thallium silver hydride Tl3AgH4 in No. 44 by EV93 -> energy at which optical absorption first reaches 10 per micrometre 1.856 eV, reflectance (589 nm) 43.62 %, RI at 589 nm 4.380, extinction coefficient κ (λ = 589 nm) 1.461, RI at 193 nm 1.207, extinction coefficient κ (λ = 193 nm) 1.747
CaPdAuAg in I-4m2, (100) surface, 4.2 Å film by HISS (remark: doubtful: it includes the strain energy of another functional's geometry) -> specific surface energy 0.79 J/m²
intermetallic Ir3RhAl4(100) surface in No. 139, slab thickness = 8.4 Å by PBEsol -> specific surface energy 2.15 J/m²
intermetallic MoCuAl4 in No. 139, Ge substituting for Al, substitution level 1/16 by r2SCAN -> unit cell dimension a 6.169 Å, unit-cell edge length c 5.507 Å, ⟨d⟩ from the doped site to its 10 NNs 2.825 Å, relative change in mean atomic volume -0.256 %
MnB2SnO6 in R-3 by RS-DDH -> theoretical widest DOS gap near the Fermi level E_F 4.728 eV, theoretical energy separation between the highest filled and lowest empty states 4.728 eV, max. atomic spin moment m_s 4.625 μ_B
intermetallic Ti2TaFe(110) surface in No. 123, slab thickness = 10.5 Å by r2SCAN -> theoretical band gap 0.00 eV
cerium palladium antimonide CePdSb2 in No. 129, neutral antisite Pd on the Sb sublattice (8-fold site), 32-atom supercell, referenced to the pure elements by PBEsol -> formation energy E_f 0.41 eV
cerium antimonide CeSb in No. 225, (001) face, slab thickness = 15.7 Å by PBEsol (remark: doubtful) -> total magnetic moment per atom 0.25 μB per atom
VWS3Se in No. 44, neutral antisite Se on the W sublattice, 24-atom supercell by rVV10 -> electronic density of states near the Fermi level (within about 0.4 eV) 0.383 states/eV per atom, spin polarisation near the Fermi level -14.32 %, net spin magnetic moment per cell 3.652 μ_B, max. atomic spin moment m_s 0.859 μ_B
intermetallic Ta2VFe(110) surface in No. 225, slab thickness = 4.3 Å by HISS -> theoretical band gap 0.00 eV
SrB2S4 in P2/m, As substituting for S (site 1 of 2), 1 in 16 by DD-PBE0 -> theoretical energy separation between the highest filled and lowest empty states 1.660 eV, net spin magnetic moment per cell 1 μ_B, max. atomic spin moment m_s 0.353 μ_B
Ag3AsSe4(100) surface in No. 31, slab thickness = 8.0 Å by PBEsol -> electron affinity 4.03 eV
A15 Nb3Al in Pm-3n, Cd substituting for Al, 12.5% Cd by r2SCAN -> electronic density of states near the Fermi level (within about 0.4 eV) 1.171 states/eV per atom
intermetallic TaNbCrFe(110) surface in No. 99, slab thickness = 6.5 Å by PBEsol -> vacuum work function 4.59 eV
platinum germanide Pt5Ge in No. 12, (110) face, slab thickness = 13.4 Å by HSE06 -> vacuum work function 5.44 eV
bismuth indium sulfide BiIn3S6 in No. 11 by r2SCAN+SOC (remark: doubtful: it includes the strain energy of another functional's geometry) -> formation energy -0.64 eV atom⁻¹